Crystal; Symmetry; Case; Theory; Remark; Result
Ta-Nb compound Ta5Nb4; Fmmm; -2.25% uniaxial strain along [010], other dimensions held; HSE06; -; theoretical band gap 0.00 eV
Ti2MnFeIr2Al2; P-4m2; -; SCAN+rVV10; doubtful: it includes the strain energy of another functional's geometry; formation energy -0.91 eV per atom
copper mercury tin telluride (Cu2HgSnTe4); I-42m; +3% biaxial strain in the (100) plane; PET-MAD-S 1.6+D3(BJ) (machine-learned potential); -; "energy relative to the unstrained cell 6.921 meV/atom; mean in-plane stress, positive in tension 1.272 GPa"
La6Sb3PSe2; C2/m; -; r2SCAN; -; formation energy -1.84 eV per atom
cadmium tin selenide (CdSn4Se5); I4/mmm; -; PBEsol; -; bulk modulus 55 GPa
tungsten molybdenum sulfide (WMo2S6); -; ultrathin sheet, +1.5% biaxial strain in its plane; HSE06; -; "theoretical smallest direct gap 1.801 eV; hole mass (harmonic mean over directions) 3.232 m_e; energy relative to the unstrained cell 7.522 meV/atom; mean in-plane stress, positive in tension 2.705 N/m"
Ni2S2ClI; Pmm2; -; HSE06; -; theoretical band gap 0.00 eV
α-Mg2C3; -; -; B3LYP; -; "theoretical smallest direct gap 4.008 eV; median energy of the optical transitions 6.294 eV"